Calculated properties

GeNb2O6 (Cc, no. 9), tungsten atom occupying a niobium lattice site, site 4a at 0.33 0.26 0.02 by r2SCAN with HSE06 band edges (remark: further charges may be stable) → unpaired electrons (charge +1) 0.00, unpaired electrons (charge 0) 1